| formula | symmetry | system | method | remark | E$_{surf}$ [J/m²] |
|---|---|---|---|---|---|
| Al$_4$FeMn (101) | P4/mmm, no. 123 | slab thickness = 11.3 Å | SevenNet-l3i5 (machine-learned potential) | - | 1.71 |
| GaInHf$_4$N$_2$ (11$\bar{2}$0) | P$\bar{6}$m2, no. 187 | slab thickness = 8.0 Å | hybrid DFT (HSE06) | doubtful: it includes the strain energy of another functional's geometry | 1.96 |
| AuYO$_2$ (11$\bar{2}$0) | R$\bar{3}$m, no. 166 | slab thickness = 12.4 Å | SG4 | doubtful: it includes the strain energy of another functional's geometry | 0.93 |
| Pt$_4$Co$_3$Fe$_2$ (001) | C2/m, no. 12 | slab thickness = 22.5 Å | DFT (PBEsol) | - | 2.66 |
| MgPb2S3 | P-3m1 | (11-20) surface, 12.0 Å film | DFT-LDA | doubtful: it includes the strain energy of another functional's geometry | 0.79 |
| In$_4$Zr$_5$Hf (110) | P4/mmm, no. 123 | slab thickness = 8.8 Å | DFT (PBEsol) | - | 1.51 |
| GaPdRuHf (100) | I$\bar{4}$m2, no. 119 | slab thickness = 4.2 Å | r2SCAN+rVV10 | - | 2.13 |
| AlTa (100) | I4$_1$/amd, no. 141 | slab thickness = 9.8 Å | DFT (PBEsol) | - | 2.33 |